Calculated properties

crystal & case & functional & Si-P WBO (bond to leaving group) & IAO atomic charge at the Si centre [e] & leaving P atom charge (IAO) [e] \\
\hline
second transition state in the aqueous cleavage of the Si-P bond of Si(OH)3-PH2 (a cluster model of phosphorus-doped silicon) by F⁻ & 3 further explicit waters, etchant at 1 mol/L, associative path; at this point: Si-P breaks & ωB97M-V/SMD//B3LYP-D4 & 0.31 & 1.87 & -0.56 \\
first transition state in the aqueous oxidation of the Si-P bond of SiH2(OH)-PH2 (a cluster model of phosphorus-doped silicon) by H2SO5 & 3 further explicit waters, etchant at 1 mol/L, its parts already together, multistep oxidation; at this point: P-O forms, O-O breaks and H transfer & ωB97M-V/SMD//B3LYP-D4 & 0.93 & 1.01 & -0.03 \\
the first intermediate in the aqueous oxidation of the Si-P bond of Si(OH)3-PH2 (a cluster model of phosphorus-doped silicon) by peracetic acid & 3 further explicit waters, etchant at 1 mol/L, multistep oxidation; at this point: with the bond whole after the oxidant has split & ωB97M-V/SMD//B3LYP-D4 & 0.73 & 1.67 & 0.94 \\